Computed values

Calculations on a neutral Sr vacancy defect (v_{Sr}) in strontium palladium indium germanide (Sr2Pd3InGe4) (P-4m2) (30-atom supercell) with r2SCAN yield a density of states within about 0.4 eV of the Fermi level of 0.441 states/eV per atom.
With optB88-vdW, we obtain for substitutional Sb on the Si site (Sb_{Si}) in cubic magnesium silicide (1 out of 16) (remark: doubtful: it includes the strain energy of another functional's geometry) a substitution energy of -0.32 eV.
Calculations on the Ta-Zr-Ga-Bi compound Ta3Zr3GaBi2 (P-62m) with MACE-MPA-0 (machine-learned potential) yield an elastic constant C44 of 79.34 GPa, a highest zone-centre vibration of the computed cell of 243.1 cm⁻¹, a Poisson's ratio (Hill average) of 0.311, a longitudinal speed of sound in a polycrystal of 3.936 km/s, a transverse speed of sound in a polycrystal of 2.063 km/s and an elastic Debye temperature of 249.9 K.
Calculations on barium cadmium telluride (Ba2CdTe3) (Pnma) with DSH yield a computed widest gap near the Fermi level of 2.535 eV and a computed gap between filled and empty levels of 2.535 eV.